Simulation summary

Crystal	Space group	Case	Theory	Remark	Result
In3AgSb3	I4mm	at p = 6 GPa	BEEF-vdW	-	electronic density of states near the Fermi level (within about 0.2 eV) 0.505 states/eV per atom
Ag3Mn	P4/mmm	-	GGA-PBEsol	-	cell volume per atom 16 Å3/atom
Ru2PuSi2	Fmmm	ε_biax = +2.4% in the (001) plane	optB86b-vdW	not the ground state	electronic density of states near the Fermi level (within about 0.4 eV) 1.653 states/eV per atom; max. atomic spin moment ms 4.891 μ_B
Ti2AuNiCu2In2	P-4m2	-	GGA-PBEsol	-	lowest zone-centre optic mode frequency (negative when imaginary) 28.59 cm^-1